First-principles data

* AuAl (space group No. 11): DFT-PBEsol formation energy -0.43 eV per atom; vs experimental value: AuAl (β): formation enthalpy = -77.4 kJ/mol